First-principles data

[r²SCAN] HfTa2N [I4/mmm, tetragonal]: net moment = 0.00 μB per atom
[r²SCAN] L12 TiPd3(110) surface: surface energy = 2.07 J/m²
[r²SCAN] HoFeCoGe2 [I-4m2, tetragonal] (remark: 4f moments left out): net moment = 0.86 μB per atom
[AMSET without the carriers' screening of phonons (r²SCAN's bands fitted to HSE06's, with spin-orbit coupling)] ordered Mg0.75Zn0.25Te [P-43m, cubic]: share of polar phonons in the pure crystal's scattering of holes at 900 K = 92 %, ratio of the best axis's peak power factor with holes at 900 K by AMSET to the worst axis's at that doping = 1.0, peak power factor with holes at 900 K by AMSET along the best axis = 11.4 μW/(cm K²), conductivity with 10¹⁹ holes per cm³ at 900 K by AMSET = 10 S/cm, mobility with 10¹⁹ holes per cm³ at 900 K by AMSET = 6 cm²/(V s)